crystal & case & theory & remark & result \\
\hline
oxygen interstitial (O_i) in low-density amorphous InGaZnO₄, density 4.75 g/cc & at a site where it rests at charge 0 as a peroxide ion, with O bonded to In at 2.17 Å, In at 2.25 Å, and O bonded to Zn at 2.09 Å, In at 2.16 Å, Fermi level at the conduction band minimum, against ½O2 & hybrid DFT (HSE06) & a learned potential made the glass; not checked against measurements, and a related check on crystals missed; one site in one model; includes a lasting rearrangement of the glass & formation energy (charge -2) -1.51 eV \\
rutile TiO₂ & Sc_Ti center & DFT (r2SCAN) & - & distance from the Sc atom to its nearest neighbour, O (charge +1) 1.97 Å; displacement of the Sc atom from the lattice site (charge +1) 0.30 Å \\